DFT results

Ta6W5Ru [Immm]
functional: r2SCAN meta-GGA
DOS within ~0.4 eV of EF: 0.535 states/eV per atom
Hill-averaged shear modulus GH: 102.8 GPa
Hill Young's modulus EH: 272.7 GPa
isotropic Poisson ratio (VRH): 0.327
polycrystalline longitudinal sound velocity: 4.771 km/s
polycrystalline shear wave velocity: 2.419 km/s

Li₅RuO₄ [C2/m]
functional: DFT-LDA
ΔEf: -1.90 eV per atom

RhZn13 [C2/m]
functional: HSE06 hybrid DFT
ΔEf: -0.17 eV per atom

Co₈Fe₄GaSi₃ [Pm-3m]
functional: r²SCAN-L
magnetization M: 1.42 μB per atom

NiGe₂ [C2/m], +3% uniaxial deformation along [100], cell otherwise fixed
functional: r2SCAN meta-GGA
average nearest-neighbour interatomic distance: 2.461 Å
shortest Ni–neighbor distance in the first coordination shell: 2.421 Å
longest Ni bond length in the first coordination shell: 2.619 Å

Pb₆S₂SeTe₃ [C2/m]
functional: r2SCAN meta-GGA
computed energy band gap: 0.89 eV

Fe₄PdAl₅ [P4/mmm]
functional: DFT (PBEsol)
volume: 12.0 Å^3/atom

CaSbNO₂ [I4/mcm]
functional: PET-OMat-S (machine-learned potential)
volume: 12.6 Å^3/atom